Calculated properties

formula; space group; method; result
Rb3AlH6; Fm-3m; DFT-r2SCAN; "NN Al–H separation 1.77 Å; NN Rb–H separation 2.64 Å"
CaH4C4O6; C2221; DFT-r2SCAN; "NN H–O separation 0.99 Å; NN H–C separation 1.10 Å; NN C–O separation 1.26 Å; NN Ca–O separation 2.36 Å"
Gd3BiRh4O14; R-3m; DFT-r2SCAN; "NN Rh–O separation 1.99 Å; NN Gd–O separation 2.21 Å; NN Bi–O separation 2.22 Å"
K2RhTe3O12; R-3m; DFT-r2SCAN; "NN Te–O separation 1.89 Å; NN Rh–O separation 1.97 Å; NN K–O separation 2.95 Å"
SrEu2NpO6; C2/m; r²SCAN+U; "NN Np–O separation 2.14 Å; NN Eu–O separation 2.37 Å; NN Sr–O separation 2.40 Å"
KMgNpCl6; P-31c; r²SCAN+rVV10; "NN Mg–Cl separation 2.51 Å; NN Np–Cl separation 2.75 Å; NN K–Cl separation 3.08 Å"
Hf2Se3; C2/c; DFT-r2SCAN; NN Hf–Se separation 2.63 Å
RbYZnBr6; P312; r²SCAN+rVV10; "NN Zn–Br separation 2.63 Å; NN Y–Br separation 2.79 Å; NN Rb–Br separation 3.37 Å"
RhPdZn6; P4/mmm; DFT-r2SCAN; "NN Rh–Zn separation 2.67 Å; distance between nearest zinc atoms 2.67 Å; NN Pd–Zn separation 2.68 Å"
RbFeInF6; C2; r²SCAN+U; "NN Fe–F separation 2.07 Å; NN In–F separation 2.08 Å; NN Rb–F separation 2.82 Å"
Ba2AsI; R-3m; r²SCAN+rVV10; "NN Ba–As separation 3.25 Å; NN Ba–I separation 3.69 Å"
ThVO4F; C2/m; DFT-r2SCAN; "NN V–O separation 1.68 Å; NN Th–O separation 2.32 Å; NN Th–F separation 2.35 Å"
Ba4MnTa3O12; Im-3m; r²SCAN+U; "NN Ta–O separation 1.94 Å; NN Mn–O separation 2.17 Å; NN Ba–O separation 2.91 Å"
ordered Ti2Sn0.5Si0.5N; P-6m2; DFT-r2SCAN; "NN Ti–N separation 2.09 Å; NN Ti–Si separation 2.66 Å; NN Ti–Sn separation 2.91 Å"
AuSn4Se2S; P2/m; r²SCAN+rVV10; "NN Au–Sn separation 2.80 Å; NN Sn–S separation 2.84 Å; NN Sn–Se separation 2.95 Å"
Sc5Mg2Rh2Pt; P4/mbm; DFT-r2SCAN; "NN Sc–Rh separation 2.62 Å; NN Sc–Pt separation 2.84 Å; NN Mg–Rh separation 2.97 Å"
MgNiAu6; P4/mmm; DFT-r2SCAN; "distance between nearest gold atoms 2.82 Å; NN Ni–Au separation 2.83 Å; NN Mg–Au separation 2.86 Å"
LuNiGe3; Cmmm; DFT-r2SCAN; "NN Ni–Ge separation 2.25 Å; NN Lu–Ge separation 3.03 Å"
NaReO2F2; Cmcm; DFT-r2SCAN; "NN Re–O separation 1.84 Å; NN Re–F separation 2.03 Å; NN Na–F separation 2.36 Å"
NiPtZn2; P4/mmm; DFT-r2SCAN; "NN Ni–Zn separation 2.60 Å; NN Pt–Zn separation 2.60 Å"
BaYPd8B2; P6/mmm; DFT-r2SCAN; "NN Pd–B separation 2.16 Å; distance between nearest palladium atoms 2.75 Å; NN Y–Pd separation 3.11 Å; NN Ba–Pd separation 3.17 Å"
Lu2Mo4O15; P21/c; DFT-r2SCAN; "NN Mo–O separation 1.74 Å; NN Lu–O separation 2.21 Å"
PbAt2; R-3m; r²SCAN+rVV10; NN Pb–At separation 3.31 Å
Mn2FeAs2; Ibam; DFT-r2SCAN; "NN Fe–As separation 2.46 Å; NN Mn–As separation 2.60 Å"
Ac5Np2O12; P1; r²SCAN+U; "NN Np–O separation 2.05 Å; NN Ac–O separation 2.52 Å"
La2FeCo3; Cm; DFT-r2SCAN; "NN Fe–Co separation 2.47 Å; NN La–Co separation 2.85 Å"
LaY2Te3; Immm; r²SCAN+rVV10; "NN Y–Te separation 3.04 Å; NN La–Te separation 3.12 Å"
CrCo2Zn2; I4/mmm; DFT-r2SCAN; "NN Cr–Co separation 2.43 Å; NN Co–Zn separation 2.49 Å"
Ta2V4Co3C3; C2/c; DFT-r2SCAN; "NN V–C separation 1.97 Å; NN Ta–C separation 2.21 Å; NN V–Co separation 2.49 Å"
Nd4Al2O9; P21/c; DFT-r2SCAN; "NN Al–O separation 1.74 Å; NN Nd–O separation 2.32 Å"
KAgPdF6; P312; DFT-r2SCAN; "NN Pd–F separation 1.92 Å; NN Ag–F separation 2.41 Å; NN K–F separation 2.67 Å"
Ba2Au4GaSn3; P-4m2; DFT-r2SCAN; "NN Au–Ga separation 2.75 Å; NN Au–Sn separation 2.75 Å; NN Ba–Sn separation 3.65 Å"